Si: silicon with 1 Au, 2 C and 2 H added, and 2 Si removed, structure 4f9863; PBEsol; energy relative to the starting structure -3.87 eV